Calculations on a 16-formula-unit rock-salt MgO cell with 2 Y on the Mg sublattice and 1 empty Mg site (lowest-energy config. found, stress = 0, SG C2, pseudocubic a ≤ b ≤ c, single domain, 0 K, const. strain) with DFT (LDA) (remark: the same calculation in r2SCAN+rVV10 missed its lab check; r2SCAN+rVV10 misses the rise in permittivity seen in real (Be,Mg)O films) yield a smallest eigenvalue of the static dielectric tensor of 11.5, an intermediate principal static dielectric constant of 12.9 and a highest principal value of the static permittivity tensor of 14.3.

With binary-encounter-Bethe (BEB) theory on G0W0 levels//ωB97X-D3(BJ), we obtain for gaseous CH2FCHF2 (name: 1,1,2-trifluoroethane) (remark: not checked against measurements) a peak position of the electron-impact ionization cross section of 106 eV.

Calculations on the aqueous cleavage of the In-N bond of In(OH)F(H2O)-NHIn(OH)2(H2O) (a cluster model of InN) by water (3 further explicit waters, in pure water, hydrolysis) with LC-ωPBE-D3(BJ)/SMD//B3LYP-D4 (remark: this method missed its lab check; includes the metal's uptake of water; the metal may hold too few waters; forms with a further bridge, which can be much lower, were left out) yield a relative Gibbs energy of the pre-reactive complex (25 °C, separated reactants as zero) of -33.6 kJ mol⁻¹ and a Gibbs energy of the transition state relative to the separated reactants (In-N breaking and H transfer, 25 °C) of 30.3 kJ mol⁻¹.

Calculations on an O atom (neighbours Zn at 1.84 Å (which has 3 O), Zn at 1.89 Å (4 O), In at 2.02 Å (5 O); 3.56 Å from the defect) at an O vacancy (charge 0; the missing O was bonded to 1 In and 3 Zn; nearest metals Zn at 1.7 Å, In at 2.4 Å, Zn at 2.4 Å, Zn at 2.7 Å and Zn at 3.0 Å) in amorphous In-Zn oxide (In:Zn = 1:2) with HSE06 ΔSCF on r2SCAN geometries (remark: not checked against measurements; a learned potential made the glass) yield a ΔE_B(O 1s) with respect to the pristine-film O average of 0.02 eV.

With DFT-PBEsol, we obtain for randomly distributed substitutional Ti on Al sites in nickel monoaluminide (#221) (6% of Al sites, equivalent to 2.8 per 100 total lattice sites) an RMS atomic displacement from lattice sites of 0.02 Å and a largest principal strain against the perfect crystal at equal volume, in any cell, uncertain by up to 2 points of 0.4 %.

With r2SCAN on r2SCAN+rVV10 geometries, we obtain for a C atom (in CH3O3S; bonded to 3 H and S) of the adsorbed product of the step OH* + MeSO3H → O3SMe* + H2O on hydroxylated anatase TiO2(001) at a terminal OH coverage of 4.7 nm⁻² (adsorption density 0.78 nm⁻²) (remark: the real surface's full reconstruction is left out; the product may have lower forms) a Bader atomic charge q(C) in the electronic ground state of -0.17 e, a QTAIM charge of C in the presence of the core hole, including the hole's charge of -1.20 e and an increase in the adsorbate's Bader electron population with the core hole (an overestimate of the charge transfer) of 0.15.

Calculations on the aqueous conversion of [Ni(NH2OH)(OH)(H2O)4]⁺ (octahedral, triplet, ligand bound by 1 amine N, protonated at O on N) to [Ni(NH2O)(H2O)5]⁺ (octahedral, triplet, ligand bound by 1 amine N) (balanced by liquid water; ligand, in any protonation state: hydroxylamine) with LC-ωPBE-D3(BJ)/SMD//B3LYP-D4 with no outer waters (remark: not checked against measurements) yield a standard-state Gibbs free energy change (25 °C) of 27.7 kJ mol⁻¹.

Calculations on the etch step Cl2(g) → Cl (near the surface, with no covalent bond to it) + Cl (on the site's own Si), with the surface's Si-Cl parted, which frees Cl, where Cl isn't free, but shares its unpaired electron with Cl, 2.6 Å away (the first reaction of Cl2 near the Si-N back bond (to *N) of (*N)2(*NH)SiCl) on β-Si3N4(0001) surface terminated with 6.0 Cl and 6.0 NH per nm² (1.50 nm² surface cell) with r2SCAN+rVV10 (remark: its electronic state is in doubt) yield a Cl-Cl distance at the transition state, a bond that the reaction breaks of 3.56 Å and a lower-bound estimate of the imaginary harmonic frequency at the transition state of 78 cm^-1.

With DFT-r2SCAN, we obtain for a pair made of hafnium-site niobium and oxygen-site carbon in m-hafnium oxide (most favourable atomic arrangement for each defect charge) (remark: not checked against measurements) a transition level ε(-/2-) measured from the VBM of 4.27 eV, a pressure coefficient of ε(-1/-2) − E_V of 27 meV/GPa and a pressure coefficient of the depth of the (-1/-2) charge transition level below the conduction band edge of -22 meV/GPa.

With rev-vdW-DF2//r2SCAN+rVV10, we obtain for the etch step PF3(g) → F (on 3 Sr and 1 Ti) + PF2 (on 1 O and 2 Sr), with the surface's Ti-O, Sr-O and Sr-O parted (PF3 breaking its P-F bond) on pristine SrO-terminated (001) facet of SrTiO3 in its tetragonal phase (1.21 nm² surface cell) (remark: not checked against measurements) a reaction energy from the separated reactants to the product of -2.87 eV.

Calculations on the gas-phase dissociative ionization e⁻ + CrO2(OEt)2 → CrO(OEt)2⁺ + O + 2 e⁻ with PBE0-D3(BJ)//ωB97X-D3(BJ) (remark: not checked against measurements; the double hybrid and the other functionals disagree) yield a minimum energy thermochemically required for the reaction at 0 K of 12.35 eV.

With r2SCAN ΔSCF, we obtain for a pair made of a nitrogen vacancy defect and gallium-site calcium in wurtzite gallium nitride (#186) (charge +2, atom: N with 3 Ga at 1.90 Å and 1 Ca at 2.22 Å, 2.2 Å from the defect) (remark: such values missed their lab check) a N 1s core-level shift relative to the perfect crystal of -0.24 eV, an initial-state contribution to the N 1s core-level shift relative to the perfect crystal of -0.29 eV and a final-state relaxation contribution to the N 1s BE shift from the perfect-lattice value of 0.05 eV.

With DFT-r2SCAN, we obtain for an H atom (neighbours Ga at 1.60 Å (which has 3 O), Zn at 1.97 Å (3 O); nearest O at 2.71 and 2.74 Å) at an O vacancy holding two H (charge 0; as two H on metals; the missing O was bonded to 2 Ga and 1 Zn; nearest metals Ga at 2.0 Å, Zn at 2.0 Å, Ga at 2.3 Å, Ga at 3.2 Å and Ga at 3.2 Å) in amorphous ternary oxide containing gallium and zinc in a mole ratio of 2 to 1 (remark: such values missed their lab check, which had only other elements; a learned potential made the glass) a NQCC C_Q for ²H of 0.081 MHz and an electric-field-gradient (EFG) asymmetry η of 0.07.

Calculations on a Si atom (bonded to 2 F, and to N of the surface) of intact adsorbed SiF2 on bare TiN(100) (coverage 0.86 per nm²) with r2SCAN ΔSCF on r2SCAN+rVV10 geometries (remark: its lab check passed, but had no case like this) yield a BE(Si 2p3/2) relative to the Fermi edge with single-line experimental calibration of 101.44 eV.

With r2SCAN+rVV10//rev-vdW-DF2, we obtain for the reaction Rh(Me-amd)(CO)2* → Rh(CO)2* + Me-amd* on Rh(111) precovered with 7.6 CO per nm² (1.57 nm² cell, Me-amd: N,N'-dimethylacetamidinate) (remark: the same calculation in rev-vdW-DF2 missed its lab check on clean surfaces' barriers; the slab's lower magnetic state isn't used) an activation energy (E_a) relative to the adsorbed reactant state of 0.62 eV.

With DFT-r2SCAN, we obtain for an O atom (bonded to 3 In and 1 Ga at 1.93 to 2.34 Å) in amorphous ternary oxide containing indium and gallium in a mole ratio of 2 to 1 (melt-quench model no. 4, without defects) (remark: such values missed their lab check; a learned potential made the glass) a NQCC C_Q for ¹⁷O of -1.03 MHz and an electric-field-gradient (EFG) asymmetry η of 0.22.

With r2SCAN-D4//ωB97X-D3(BJ), we obtain for the gas-phase dissociative electron attachment e⁻ + Fe(C6H6)(C4H6) → Fe(C6H6)⁻ + 1,3-C4H6 (ligand: butadiene) (remark: not checked against measurements; the double hybrid and the other functionals disagree; a ground state's spin is unsure) a minimum energy thermochemically required for the reaction at 0 K of 2.11 eV.

Calculations on a pair made of molybdenum-site rhenium and sulfur-site carbon in 2H-molybdenum disulfide (2H stacking, cell parameters taken from experiment, defect charge -1) with DFT-r2SCAN (remark: such values missed their lab check, which had only other elements) yield a S 2p core-electron binding energy shift ΔCEBE referenced to defect-free bulk (initial-state model, mean of 2 atoms at a distance of 4.0 Å from the defect centre) of -0.51 eV, a Mo 3d E_B(defective) − E_B(pristine) in the initial-state picture for an atom 4.1 Å from the defect centre of -0.39 eV and a S 2p core-electron binding energy shift ΔCEBE referenced to defect-free bulk (initial-state model, mean of 2 atoms at a distance of 4.4 Å from the defect centre) of -0.46 eV.

With r2SCAN+rVV10, we obtain for the band of the antisymmetric Ru-C stretch of CH bonded to two C and Ru (one mode per cell) at the reacting site before the step O-Ru(EtCp)* + N2H4 → O-Ru(NHNH2)* + EtCpH (earlier: Ru(EtCp)(dmpd) binds at O-H and loses dmpd as Hdmpd; dmpd = 2,4-dimethylpentadienyl) on alpha-cristobalite SiO2 (101) surface carrying 4.9 × 10¹⁴ single silanols/cm² (cell area 1.6 nm²) (remark: not checked against measurements; less sure, as it couples to atoms that were held) an IR intensity per cell with the field normal to the surface of 0.0 km/mol.

Calculations on a C atom (in C6H12NSi2; bonded to 3 H and Si; C-Si 1.87 Å; one of 2 alike) of reacted SiMe3(NHSiMe3) (split into C6H12NSi2 (on Ti) and 7 × H (on Ti)) on bare Ti(0001) (coverage 0.84 per nm²) with r2SCAN on r2SCAN+rVV10 geometries (remark: other products may be lower; the hole is probably overscreened in this small cell; a charge-transfer final state, so the main line may lie higher) yield a QTAIM charge of C in the presence of the core hole, including the hole's charge of -1.38 e and an increase in the adsorbate's Bader electron population with the core hole (an overestimate of the charge transfer) of 0.55.

With LAK on r2SCAN geometries, we obtain for MgZnO2 (Pmc21) with Mo replacing 6.25% of the Mg atoms, i.e. 1.3×10²¹ Mo atoms per cm³ (ordered alloy, periodic array of neutral dopants, at the undoped r2SCAN lattice, site symmetry 1, no spin-orbit coupling) (remark: not checked against measurements; another form is close in energy, and other methods may prefer it) a lowest majority-spin CBM sublevel shift (doped minus undoped) of -0.298 eV, a spectral weight of the lowest-energy component of the split conduction band edge E_c for majority-spin electrons of 44 %, a 2nd-lowest majority-spin CBM sublevel shift (doped minus undoped) of 0.067 eV and a percentage spectral weight of the second-lowest split CBM level, majority-spin channel of 53 %.

Calculations on Re-doped Σ5 (310)[001] symmetric tilt grain boundary of bcc W (on the most open W site of the GB, 1 solute/0.79 nm²) with DFT-r2SCAN (remark: this method missed its lab check) yield an E_seg relative to a substitutional site in bulk W (negative if bound) of -0.17 eV.

Calculations on an ordered monolayer of the carboxylic acid C13H26O2 (R-COOH → RCOO* + ½ H2, R = dodecyl) on bare TiC(100) surface (Γ = 5.36 molecules nm⁻², 1/cell) with optB88-vdW on rev-vdW-DF2 geometries (remark: this kind of calculation missed its lab check; such changes were mostly too negative; noisy by about 0.05 eV) yield a work function change upon coating of -0.34 eV.

With G0W0@ωB97X-D3(BJ)//ωB97X-D3(BJ), we obtain for gaseous MoCl5(NHMe) (name: pentachloro(methylamido)molybdenum) (remark: not checked against measurements) an IE of occupied level 7, numbered from the top with degenerate levels merged of 12.7 eV, an IE of occupied level 8, numbered from the top with degenerate levels merged of 12.7 eV, an IE of occupied level 9, numbered from the top with degenerate levels merged of 13.2 eV, an IE of occupied level 10, numbered from the top with degenerate levels merged of 13.6 eV, an IE of occupied level 11, numbered from the top with degenerate levels merged of 13.9 eV and an IE of occupied level 12, numbered from the top with degenerate levels merged of 14.2 eV.